Computed values

According to PET-OMat-S (machine-learned potential), HfSi3O8 (P2) (-1.5% isotropic strain within the (001) plane) has a volume of 8.7 Å³ per atom.